LaCl$_{3}$⁻/LaCl$_{3}$(py) DEA channel (gas phase, intact pyridine as the neutral fragment), py: pyridine by B2GP-PLYP-D3(BJ)//ωB97X-D3(BJ) (remark: not checked against measurements) => thermochemical threshold energy at 0 K 0.05 eV
antipolar orthorhombic (Pbca) ZrO2 with Al on 12.5% of the cation sites and compensating vacancies on 3.12% of the O sites, clamped to the polar phase's (001) plane at +2% biaxial strain, in its own lowest orientation, one quasi-random Zr28Al4O62 cell by DFT (LDA) (remark: not checked against measurements) => energy relative to the monoclinic film 79.5 meV per formula unit
α-Al$_{2}$O$_{3}$, pair made of Zn on the Al site and an interstitial Cu atom, charge 0, atom: Zn with 6 O at 1.89 to 2.33 Å, part of the defect by PBEsol ΔSCF on r2SCAN geometries (remark: such values missed their lab check, which had only other elements) => core-level Zn 2p binding-energy shift (relative to Zn on Al's site at charge -1) 0.79 eV
amorphous 2:1:3 indium-gallium-zinc oxide, In atom (bonded to 5 O; to 6 O without the defect; 2.48 Å from the defect) at an O vacancy holding two H (charge 0; as two H on metals; the missing O was bonded to 3 In and 1 Zn; nearest metals In at 2.0 Å, Zn at 2.3 Å, In at 2.5 Å, In at 2.5 Å and Zn at 2.6 Å) by DFT-r2SCAN (remark: such values missed their lab check, which had only other elements; a learned potential made the glass) => quadrupole coupling C_Q of ¹¹⁵In 210 MHz, field-gradient asymmetry η 0.46
amorphous 3:2:1 indium-gallium-zinc oxide, O atom (bonded to 1 In, 1 Ga and 1 Zn; to 2 Ga and 1 Zn without the defect; 2.89 Å from the defect) at an O vacancy with one H 2.3 Å away (charge -1; as H on metal; the missing O was bonded to 2 In and 2 Ga; the metals nearest to the vacant site are In at 1.8 Å, Ga at 2.2 Å, In at 2.4 Å, Ga at 2.4 Å and In at 2.8 Å) by HSE06 on r2SCAN geometries (remark: such values missed their lab check; a learned potential made the glass; metals trap two of the electrons, and in HSE06 such forms are almost never as stable as charge +1) => quadrupole coupling C_Q of ¹⁷O 4.54 MHz
the reaction SiH(CH3)3* → Si(CH3)3* + H* on Mo(110) precovered with 2.9 (CH3)3CN per nm², 1.75 nm² cell by r2SCAN+rVV10//rev-vdW-DF2 (remark: the same calculation in rev-vdW-DF2 missed its lab check on clean surfaces' barriers; the clean surface's value is doubtful; the saddle is mainly another motion than the bond's breaking; the clean surface's cell may differ in width) => energy of the transition state less that on the clean surface, both relative to the gas 0.37 eV
amorphous HfO$_{2}$ bearing 6.7 fluorine atoms per square nanometer, intact adsorbed RuCp2, surface coverage 0.84 nm⁻² by r2SCAN on r2SCAN+rVV10 geometries (remark: one small patch, and a learned potential made the glass; the surface is metastable, as it has a lower form) => shift of the vacuum level by the adsorbate (relative to the adsorbate-free surface) -0.95 eV
reaction Al(C2H5)(acac)* → Al(C2H5)* + acac* on Al/Cu-terminated η2-CuAl(001) (axes b < c < a), acac: acetylacetonate by rev-vdW-DF2 (remark: this method puts whole depositions too far uphill) => reaction energy (each species adsorbed separately) 1.20 eV
clean W(110), band of the symmetric W-C stretch of C bonded to O and three W (one mode per cell) at the reacting site after the step Mo(CO)6 → Mo(CO)5* + CO*, simulation cell of 1.1 nm² by rev-vdW-DF2 (remark: such values missed their lab check in r2SCAN+rVV10; the product may have lower forms) => harmonic wavenumber 545 cm-1
bare Pt(111), Si atom (in Cl3Si; bonded to 3 Cl, and to Pt of the surface) of reacted Si2Cl6 (split into Cl3Si (on Pt), Cl2Si (on Pt) and Cl (on Pt)), coverage 0.94 per nm² by RPBE ΔSCF on r2SCAN+rVV10 geometries (remark: its lab check passed, but had no case like this; other products may be lower) => core-level Si 2p3/2 binding energy (from the Fermi level, calibrated to one measured line) 101.38 eV
C54-type TiSi$_{2}$(001), clean and reconstructed, after Br adsorption at 5.1 nm⁻², cell area 1.57 nm² by r2SCAN+rVV10 (remark: a rebuilt layer, which a real surface needn't reach; from a provisional projection) => mean Br-Ti ICOHP (added Br bonded to 1 Ti) -4.18 eV, mean Br-Ti bond order ICOBI (added Br bonded to 1 Ti) 0.89
wurtzite-type ZnO substituted with sodium on 8.33% of the cation sites and compensating oxygen vacancies on 4.17% of the oxygen sites, zero pressure, one Zn$_{44}$Na$_{4}$O$_{46}$ SQS by r2SCAN+rVV10 (remark: not checked against measurements) => electromechanical coupling kt² 9.2 %
Al(CH$_{3}$)$_{3}$Cl(ads) → Al(CH$_{3}$)$_{3}$(ads) + Cl(ads) on Al-terminated NiAl(100) by optB88-vdW//rev-vdW-DF2 (remark: the same calculation in rev-vdW-DF2 missed its lab check; a bond is so stretched that an adsorbate may be little more than its pieces) => activation barrier from the adsorbed reactant 0.00 eV
reaction of adsorbed RuCl2(CO)3 with adsorbed AlH2 to form adsorbed RuCl(CO)3 and AlH2Cl on Ru(0001) by harmonic transition-state theory on r2SCAN+rVV10//rev-vdW-DF2 (remark: the same calculation in rev-vdW-DF2 missed its lab check on barriers; a ligand is bound by another atom than usual; the barrier may be too low, as DFT didn't follow the whole path) => log10 of the backward rate constant in s⁻¹ (300 °C, per site at unit coverages) -0.7
amorphous In-Ga-Zn oxide (In:Ga:Zn = 1:2:1), Zn atom (bonded to 5 O; 3.34 Å from the defect) at an O vacancy holding two H (charge 0; as two H on metals; the missing O was bonded to 2 Ga and 1 Zn; nearest metals Ga at 1.7 Å, Zn at 2.6 Å, Ga at 2.6 Å, Ga at 3.1 Å and Ga at 3.1 Å) by LAK on r2SCAN geometries (remark: such values missed their lab check; a learned potential made the glass; includes a lasting rearrangement of the glass) => quadrupole coupling C_Q of ⁶⁷Zn 23.9 MHz
TiSi (space group Pnma), Mn on the Ti site, Δμ$_{i}$ ≤ 0 and vacancy E$_{f}$ ≥ 0 as the only bounds on the rich limits, no limits from other compounds by DFT-r2SCAN (remark: not checked against measurements) => solution energy (Ti-rich, Mn from bulk Mn) 1.69 eV, solution energy (Si-rich, Mn from bulk Mn) 0.08 eV
initially bare hexagonal La$_{2}$O$_{3}$(0001) surface with 2 Cl in place of each of 3.3 O per nm², reaction O(surface) + Cl2(g) → 2 Cl(surface) + 1/2 O2(g), cell area 1.20 nm² by r2SCAN+rVV10 (remark: not checked against measurements; a rebuilt layer, which a real surface needn't reach) => mean reaction energy (from zero up to this coverage) -2.49 eV
hydroxylated α-cristobalite SiO$_{2}$(101) (single silanols, 4.9 OH/nm²), C atom (bonded to 3 C and Sr; one of 10 alike) of intact adsorbed Sr(C5Me5)2, surface coverage 0.61 nm⁻² by r2SCAN ΔSCF on r2SCAN+rVV10 geometries (remark: its lab check passed, but had no case like this; at best metastable, as a reacted form is lower) => core-level C 1s binding energy (from the vacuum level of the adsorbate-free surface, calibrated to one measured line) 288.11 eV
single Nb impurity on a lattice site in the uppermost plane of the stepped (211) surface of Ir by rev-vdW-DF2 => height of Nb above the clean surface's top atoms 0.08 Å, displacement of Nb from the lattice site 0.13 Å, distance from Nb to the nearest Ir 2.62 Å, Bader charge of Nb 1.30 e, largest displacement of a host atom 0.06 Å
H$_{2}$ adsorbed on a MnP-type RhSi(011) slab (axes b < a < c), Si-terminated and precovered with 18.9 F per nm², A = 1.58 nm² by rev-vdW-DF2 (remark: the surface itself rearranges; the layer rearranges into a lower form than its reference; an adsorbed state may be short-lived; the layer has a lower arrangement that the search missed; may include a further rebuilding of the surface) => H-H bond length within the adsorbate 0.75 Å
amorphous InGaZnO$_{4}$ surface with an OH density of 6.9 nm⁻², reaction O-HfCl3* + H2O → O-HfCl2(OH)* + HCl (co-reactant's ligand exchange; following O-H* + HfCl4 → O-HfCl3* + HCl; the grafted Hf is bonded to one O and one OH of the surface), surface supercell of 1.16 nm² by RPBE//r2SCAN+rVV10 (remark: not checked against measurements; one patch of a glass that a learned potential made; other bonds change too; the reference surface relaxed to a lower form) => adsorption energy before reaction (negative if bound) -0.57 eV, reaction energy (from the separated reactants to the separated products) 0.43 eV, reaction energy (from the separated reactants to the adsorbed products, before desorption) 0.16 eV, desorption energy of the gaseous product 0.28 eV
rhombohedral BaTiO$_{3}$, Ru on the Ti site by DFT-r2SCAN => distance from the Ru atom to its nearest neighbour, O (charge +4) 1.87 Å, displacement of the Ru atom from the lattice site (charge +4) 0.12 Å, distance from the Ru atom to its nearest neighbour, O (charge +3) 1.88 Å, displacement of the Ru atom from the lattice site (charge +3) 0.12 Å, distance from the Ru atom to its nearest neighbour, O (charge +2) 1.88 Å, displacement of the Ru atom from the lattice site (charge +2) 0.14 Å
CH$_{3}$-terminated Si(111), one impact of a neutral 25 eV Ar atom, incident along the normal, on a line that passes 1.03 Å from H 2.3 Å above the top and 1.30 Å from H 2.3 Å above the top, slab at 0 K by RPBE on r2SCAN geometries (remark: not checked against measurements; a longer run might end differently; one trajectory, not a mean) => lasting energy change (of the relaxed slab holding the Ar and whatever left it, at rest, over the untouched slab and the free projectile) 6.86 eV
scission of AlH(CH$_{3}$O)* into AlH* and CH$_{3}$O* on Al-terminated ZrAl$_{3}$ (110) in the D0₂₃ (ZrAl3-type) structure by harmonic transition-state theory on RPBE//rev-vdW-DF2 => log10 of the forward rate constant in s⁻¹ (200 °C) 5.4, log10 of the forward rate constant in s⁻¹ (300 °C) 6.6, log10 of the forward rate constant in s⁻¹ (400 °C) 7.5, log10 of the backward rate constant in s⁻¹ (300 °C, per site at unit coverages) 7.8
P at the coincidence interface of Cu(111) with Ti(0001), substituting on the most compressed Cu site, one solute atom per 0.66 nm², matched at 4:3 surface cells, rotated by 30°, Ti strained by -0.6% and -0.6% by DFT-r2SCAN (remark: not checked against measurements; an idealized interface, with no sites tried inside the Ti) => segregation energy from a substitutional site in bulk Cu (negative if bound) -0.13 eV
first intermediate in the cleavage of the Ga–P bond of the GaP cluster model Ga(OH)$_{2}$(H$_{2}$O)-PH$_{2}$ by H$_{3}$PO$_{4}$ in aqueous solution, no further explicit waters, etchant at 1 mol/L, a path on which the metal first binds the new group; at this point: with the bond whole and a new group other than water on the metal by B3LYP-D4/C-PCM => Ga-P distance (bond to the leaving group) 2.315 Å
amorphous 2:1:1 indium-gallium-zinc oxide, Zn atom (bonded to 4 O; to 5 O without the defect; 2.63 Å from the defect) at an O vacancy with one H 2.3 Å away (charge -1; as H on metal; the missing O was bonded to 1 In, 1 Ga and 1 Zn; the metals nearest to the vacant site are Ga at 1.6 Å, In at 1.8 Å, Zn at 2.6 Å, Zn at 2.9 Å and Ga at 3.4 Å) by DFT-r2SCAN (remark: not checked against measurements; a learned potential made the glass; metals trap two of the electrons, and in HSE06 such forms are almost never as stable as charge +1; without the cell's charged background, about 0.2 eV higher per unit of positive charge; with the core hole its sign may differ) => initial-state Zn 1s binding-energy shift (relative to its element's mean in the defect-free film) 0.12 eV, initial-state Zn 1s binding-energy shift (relative to the same atom without the defect) 0.40 eV
the gas-phase oxygen transfer TaHCp2 + N2O → TaH(O)Cp2 + N2 by PBE0-D3(BJ)//ωB97X-D3(BJ) (remark: the same calculation in ωB97M-V missed its lab check on transition metals' reaction enthalpies; strong spin-orbit coupling is left out) => reaction enthalpy at 298 K -420.2 kJ/mol
zinc-blende ZnS, Ni on the Zn site, each chemical potential set to the energy per atom of the pure element by rev-vdW-DF2 with HSE06 band edges (remark: not checked against measurements) => formation energy with Fermi level in mid gap 1.78 eV, most stable charge with Fermi level in mid gap 0.00 e
N at the Rh(111)/α-quartz SiO$_{2}$(0001) coincidence interface with O-terminated SiO$_{2}$, 1 solute per 0.81 nm², 13:4 surface unit cell match, twist angle 13.9°, SiO$_{2}$ strain -1.5% and -1.5% by DFT-PBEsol (remark: not checked against measurements; an idealized interface, with no sites tried inside the SiO2) => segregation energy from an interstitial site in bulk Rh (negative if bound) (most stable site) -0.83 eV
ZnSe, Pd on the Zn site by DD-RSH-CAM => distance from the Pd atom to its nearest neighbour, Se (charge +1) 2.47 Å, displacement of the Pd atom from the lattice site (charge +1) 0.07 Å, distance from the Pd atom to its nearest neighbour, Se (charge 0) 2.48 Å, displacement of the Pd atom from the lattice site (charge 0) 0.23 Å, distance from the Pd atom to its nearest neighbour, Se (charge -1) 2.49 Å, displacement of the Pd atom from the lattice site (charge -1) 0.05 Å
an O vacancy with added S near the interface of amorphous HfO2 on amorphous In2O3, 2.4 Å into the amorphous In2O3 from interface 1 by DFT-HSE06 (remark: one site in one model; the passivant doesn't stay bonded at the defect) => net spin moment (charge state +6) 0.00 μB, length of the S atom's shortest bond, to O (charge state +6) 1.487 Å, intrinsic atomic orbital (IAO) charge of the S atom (charge state +6) 1.77 e